MoHfC (R3m) | GGA-PBEsol (remark: without LO-TO splitting) | highest Γ-point phonon frequency: 656 cm^-1